DFT results

Crystal & System & Theory & Sc-N bond length (bond that breaks during the reaction) [angstrom] & Sc–N Mayer BO (bond cleaved in the reaction) & B-H bond length (bond that breaks during the reaction) [angstrom] & B–H Mayer BO (bond cleaved in the reaction) & Sc-H internuclear distance for the bond formed in going from reactants to products [angstrom] & Sc-H Mayer bond order (bond formed by the reaction) \\
\hline
intermediate of the gas-phase ligand exchange Sc(Me-amd)Cp2 + BH3 → ScHCp2 + BH2N(C(CH3)(NCH3))(CH3) & singlet, with both the old and the new bonds; Me-amd: N,N'-dimethylacetamidinate & ωB97X-D3(BJ) & 2.21 & 0.58 & 1.27 & 0.69 & 2.02 & 0.31 \\